Computed values

| Formula | Symmetry | System | Method | Remark | Result |
|---|---|---|---|---|---|
| n = 2 Ruddlesden–Popper Sr<sub>3</sub>Ti<sub>2</sub>O<sub>7</sub> | - | Re<sub>Sr</sub> (9-fold site), 1 in 12 | HSE06 | doubtful: the result may have an error that comes from the set-up or the analysis | mean distance from the doped site to its 9 nearest neighbours 2.684 Å |
| Cu6BiAsS8 | F-43m | - | HSE06 | - | theoretical band gap 0.00 eV |
| Y<sub>12</sub>In<sub>3</sub>Al | P4/mmm | Sn<sub>In</sub> (site 2 of 2), 1 in 6 | r2SCAN+rVV10 | - | density of states within about 0.4 eV of the Fermi level 1.168 states/eV per atom |
| Ba<sub>3</sub>Ge<sub>4</sub> | Immm | (010) facet, 7.5 Å film | PBEsol | - | work function 3.30 eV |
| YAgSe<sub>2</sub> | P2<sub>1</sub>2<sub>1</sub>2<sub>1</sub> | Ca<sub>Y</sub>, 1 in 8 | r2SCAN | - | lattice constant a 4.237 Å; lattice constant b 6.802 Å; lattice constant c 13.87 Å; mean distance from the doped site to its 6 nearest neighbours 2.931 Å; change in volume per atom 0.133 % |
| NbRh | P4/mmm | In<sub>Nb</sub>, 1 in 16 | HSE06 | - | density of states within about 0.4 eV of the Fermi level 0.671 states/eV per atom |
| MnNi<sub>3</sub> | I4/mmm | (100) facet, 5.2 Å film | vdW-DF2 | not the ground state | work function 4.44 eV |
| SrNi<sub>2</sub>Zn<sub>3</sub> | P6/mmm | Pd<sub>Ni</sub>, 1 in 12 | PET-OMat-S (machine-learned potential) | - | substitution energy -0.83 eV |